## D03 GaFe3, (100) surface plane
PBEsol results
E_vac − E_F: 4.38 eV

## hexagonal Sr4OCl6 (space group P6_3mc)
r2SCAN results
shear modulus: 16 GPa
Young's modulus: 42 GPa